First-principles data

When the reaction Ru(dmbd)(CO)3* → Ru(CH3C(CH2)C(CH2)CH2)(CO)3* + H* on Al-terminated RuAl(100) precovered with 1.2 dmbd per nm² (1.61 nm² cell, dmbd: 2,3-dimethylbutadiene) is calculated with harmonic transition-state theory on optB88-vdW//rev-vdW-DF2 (remark: the same calculation in rev-vdW-DF2 missed its lab check on clean surfaces' barriers; the barrier may be far too high, as the path may not begin at the reactant's lowest pose; may be too fast, as any rise to the separated fragments isn't counted), the log10 of the forward rate constant in s⁻¹ (200 °C) is -2.3, the log10 of the forward rate constant in s⁻¹ (300 °C) is 0.2 and the log10 of the forward rate constant in s⁻¹ (400 °C) is 2.0.